First-principles data

When a defect pair of interstitial Li and a substitutional B impurity (Liᵢ–B_Si) in Si is calculated with HSE06, the pairing energy (positive = bound) for p-type limit, EF = Ev is 0.49 eV, the pairing energy (positive = bound) for EF = Ev + Eg/2 is 0.49 eV, the pairing energy (positive = bound) for n-type limit, EF = Ec is 0.49 eV and the pairing energy (positive = bound) for neutral defects is 1.63 eV.

When a neutral Ni vacancy (VNi) in NiO₇P₂Sr (space group No. 14) (nickel chemical potential at its upper limit) is calculated with r2SCAN+U, the formation energy is 5.96 eV.

We ran HSE06 on the (101) facet of CoC₈O₄F₄·4H₂O (space group No. 2) (terminated by H (out of OH) over O (out of OH) and H, from the bulk band edges) and found that its E_vac − E_CBM is 2.47 eV.

We ran r2SCAN+rVV10 with HSE06 band edges on a B-for-C substitution (BC) in C₂₂H₁₄ (space group No. 4) (2a position, fractional coordinates 0.18, 0.66, 0.23, equilibrated with the crystal's decomposition phases) and found that its E_form at the VBM (q = +1) is 2.37 eV, its E_form at the VBM (q = 0) is 1.68 eV and its E_form at the VBM (q = -1) is 2.81 eV.

When antisite P on the Si sublattice (PSi) in BeCdP₄Si₂ (space group No. 82) (Wyckoff position 2d (0, 0.5, 0.75), growth conditions most favorable for the defect) is calculated with r2SCAN with HSE06 band edges (remark: further charges may be stable), the E_form at the VBM (q = +1) is -0.41 eV, the E_form at the VBM (q = -1) is 3.35 eV and the E_form at the VBM (q = -2) is 5.99 eV.

We ran r2SCAN on the (213̄0) facet of hexagonal F₆K₂Si (terminated by F over F, half a layer of F, half a layer of K, half a layer of F, F, KSi and F, from the bulk band edges) and found that its E_vac − E_CBM is 0.25 eV.

We ran HSE06 on Sb4O5Cl2 (space group P21/c) and found that its theoretical Eg (monolayer) is 4.23 eV.

When the (111) facet of Ba₂O₉Ru₃ (space group No. 197) (terminated by BaO₃ over 3 O) is calculated with r2SCAN, the work function φ is 4.57 eV.